Calculated properties

We ran rev-vdW-DF2 on the band of the bend of OH bonded to Si (mixed with the Si-O stretch of OH bonded to Si; motion of the slab's own bonds; the 3rd highest in wavenumber of 3 such; 2 modes per cell) at the reacting site before the step Zr-O-H* + HfCl4 → Zr-O-HfCl3* + HCl (earlier: ZrCl4 binds at O-H and loses Cl as HCl, then H2O replaces the grafted group's Cl with OH, releasing HCl (three times)) on alpha-cristobalite SiO$_{2}$ (101) surface carrying 4.9 × 10¹⁴ single silanols/cm² (1.6 nm² cell) (remark: such values missed their lab check in r2SCAN+rVV10) and found that its mean harmonic wavenumber weighted by IR intensity is 867 cm⁻¹.
When the band of the antisymmetric Cu-N stretch of N bonded to two C and two Cu (mixed with the skeletal bend at N bonded to two C and two Cu; one mode per cell) at the reacting site after the step SiMe3(NMe2) → SiMe3* + NMe2* on uncovered (110) face of copper (1.1 nm² cell) is calculated with r2SCAN+rVV10 (remark: such values missed their lab check in r2SCAN+rVV10; the product may have lower forms), the harmonic vibrational frequency is 384 cm⁻¹ and the harmonic wavenumber ν̃ of the deuterated analogue (D instead of H) is 353 cm⁻¹.
We ran DFT (PBEsol) on the band of the bend of OH bonded to two Hf (mixed with the antisymmetric Hf-O stretch of OH bonded to two Hf; the 3rd highest in wavenumber of 4 such; one mode per cell) at the reacting site after the step O-H* + HfCl4 → O-HfCl3* + HCl on a-HfO$_{2}$ with 6.7 surface OH sites per nm² (1.2 nm² cell) (remark: such values missed their lab check in r2SCAN+rVV10; one small patch, and a learned potential made the glass; the product may have lower forms) and found that its harmonic vibrational frequency is 593 cm⁻¹.
We ran r2SCAN+rVV10 on the band of the umbrella of CH3 bonded to Si (3 modes per cell) at the reacting site after the step Si-H* + SiMe3(NMe2) → Si-SiMe3* + HNMe2 on H-terminated Si(100)-(2×1) (one H per dimer atom) (1.2 nm² cell) (remark: the product may have lower forms) and found that its harmonic wavenumber ν̃ probed by a surface-normal electric field is 1259 cm⁻¹ and its harmonic wavenumber for an electric field parallel to the surface is 1254 cm⁻¹.
We ran r2SCAN+rVV10 on the band of the rock of NH2 bonded to Ga (the lower in wavenumber of 2 such; one mode per cell) at the reacting site after the step N-H* + HfCl4 → N-HfCl3* + HCl on GaN(10$\bar{1}$0) surface with each top-layer Ga capped by one NH$_{2}$ and each top-layer N by one H (1.0 nm² cell) (remark: the product may have lower forms) and found that its harmonic vibrational frequency is 793 cm⁻¹ and its harmonic wavenumber ν̃ of the deuterated analogue (D instead of H) is 590 cm⁻¹.
When the band of the Zn-O stretch of O bonded to two Ga and two Zn (mixed with the Zn-C stretch of CH2 bonded to C and Zn; one mode per cell) at the reacting site after the step O-H* + ZnEt2 → O-ZnEt* + C2H6 on a-InGaZnO$_{4}$ with 6.9 surface OH sites per nm² (1.2 nm² cell) is calculated with rev-vdW-DF2 (remark: such values missed their lab check in r2SCAN+rVV10; one small patch, and a learned potential made the glass; the product may have lower forms), the harmonic vibrational frequency is 555 cm⁻¹.
When an Al dopant on a Zn site complexed with an Ag dopant on a Zn site in wurtzite zinc oxide in P6$_{3}$mc (charge +1, C1 symmetry, local vibrational mode: the 8th highest of 8, in a phonon gap) is calculated with r2SCAN meta-GGA (remark: its lab check passed, but had no case like this), the harmonic frequency is 287 cm⁻¹ and the ¹⁸O-labelled mode wavenumber in the harmonic approximation (label replacing one ¹⁶O at 1.75 Å from the Al of the defect) is 281 cm⁻¹.
When the band of the skeletal bend at N bonded to two C and two Ru (mixed with the rock of CH3 bonded to N; symmetric Ru-N stretch of N bonded to two C and two Ru; the highest in wavenumber of 3 such; one mode per cell) at the reacting site before the step NMe2* → NMe* + CH3* (earlier: NMe2 is adsorbed alone) on bare Ru(0001) (1.0 nm² cell) is calculated with rev-vdW-DF2 (remark: such values missed their lab check in r2SCAN+rVV10), the harmonic vibrational frequency is 503 cm⁻¹.
We ran r2SCAN meta-GGA on P on C's site next to Si on C's site in 4H-SiC in P63mc (4H polytype, charge +1, Cs symmetry, local vibrational mode: the 2nd highest of 3, in a phonon gap) (remark: its lab check passed, but had no case like this) and found that its harmonic frequency is 678 cm⁻¹ and its harmonic wavenumber for ²⁸Si → ³⁰Si isotopic substitution at the Si atom of the defect is 668 cm⁻¹.
When the band of the antisymmetric Si-N stretch of N bonded to Hf and three Si (the higher in wavenumber of 2 such; 2 modes per cell) at the reacting site after the step N-H* + HfCl4 → N-HfCl3* + HCl on amorphous Si3N4 with 4.3 NH2 and 4.3 NH per nm² (1.2 nm² cell) is calculated with DFT (PBEsol) (remark: such values missed their lab check in r2SCAN+rVV10; one small patch, and a learned potential made the glass; the product may have lower forms), the mean harmonic wavenumber weighted by IR intensity is 849 cm⁻¹.
We ran r2SCAN+rVV10 on the band of the bend of OH bonded to three Al (the higher in wavenumber of 2 such; one mode per cell) at the reacting site after the step O-SiMe3* + AlMe3 → O-AlMe2* + SiMe4 (earlier: SiMe3(NMe2) binds at O-H and loses NMe2 as HNMe2) on hydroxylated α-Al2O3(0001), with 15.3 bridging OH per nm² (1.4 nm² cell) (remark: such values missed their lab check in r2SCAN+rVV10; the product may have lower forms) and found that its harmonic vibrational frequency is 1260 cm⁻¹ and its harmonic wavenumber ν̃ of the deuterated analogue (D instead of H) is 925 cm⁻¹.
We ran DFT (PBEsol) on the band of the twist of NH2 bonded to two Ir (the higher in wavenumber of 2 such; one mode per cell) at the reacting site after the step N2H4 → NH2* + NH2* (N2H4 dissociates at its N-N bond) on uncovered (111) face of iridium (1.0 nm² cell) (remark: such values missed their lab check in r2SCAN+rVV10; the product may have lower forms) and found that its harmonic vibrational frequency is 799 cm⁻¹.
When an Y monovacancy complexed with a N dopant on an O site in cubic yttrium oxide (charge +4, C1 symmetry, local vibrational mode: the 5th highest of 6, mostly of atoms other than the defect's N) is calculated with r2SCAN meta-GGA (remark: its lab check passed, but had no case like this), the harmonic frequency is 729 cm⁻¹ and the harmonic wavenumber after ¹⁴N → ¹⁵N isotopic substitution at the defect N atom is 727 cm⁻¹.